Hf<sub>2</sub>TiS<sub>6</sub> (space group C2/m, No. 12), two-dimensional crystal, 1-layer by DFT-PBE => ionization potential 6.4 eV
Ba3Sr3PbSnO2 (space group P-4m2) by SevenNet-0+D3(BJ) (machine-learned potential) => mean atomic volume 30 Å3/atom
Mg3Zn5O8 (space group Cm), Ag substituting for Zn (site 4 of 4), 1 in 10 by DFT (LDA) => M<sub>tot</sub> per cell 0.990 μB, max. atomic spin moment m<sub>s</sub> 0.290 μB
Ag<sub>6</sub>AlSn (space group Pmm2, No. 25), substitutional Cd impurity at the Ag site (site 4 of 4), 1/24 substitution by PET-OMat-S (machine-learned potential) => substitution energy 0.1 eV
ZrTiSi<sub>4</sub> (010) (space group Amm2, No. 38), 5.4 Å thin film by DFT-PBEsol => E<sub>vac</sub> − E<sub>F</sub> 4.4 eV
TiTaN<sub>2</sub> (10-10) (space group P-3m1, No. 164), 5.1 Å thin film by r2SCAN+SOC => D(E) averaged from about 0.2 eV below to about 0.2 eV above E<sub>F</sub> 0.654 states/eV per atom
hexagonal cadmium(II) telluride (10-10), 15.8 Å thin film by DFT (LDA) (remark: doubtful: it includes the strain energy of another functional's geometry) => E<sub>surf</sub> 0.3 J m-2
fluorite-type cobalt disilicide (space group Fm-3m, No. 225), neutral Si self-interstitial, 24-site supercell by DFT-PBE => maximum host-atom displacement Δr<sub>max</sub> 1.912 angstrom
NiMn (space group P4/mmm, No. 123), substitutional Cu impurity at the Ni site, 1/18 substitution by DFT-PBEsol => lattice parameter a 2.479 angstrom, lattice parameter c 3.581 angstrom, average of the 12 shortest interatomic distances from the doping site 2.513 angstrom, per-atom volume change ΔV/V<sub>0</sub> 0.445 %
Cs2Sn4Cl5Br5 (space group Cm) by DFT-PBE => formation enthalpy -1.3 eV/atom
ilmenite-type zinc tin trioxide (0001), 9.5 Å thin film by DFT (LDA) => ionization potential 7.3 eV
Th<sub>2</sub>SbO<sub>2</sub>I (space group P4mm, No. 99), substitutional Se impurity at the I site, 1/4 substitution by PET-MAD-S 1.6 (machine-learned potential) => substitution energy -0.2 eV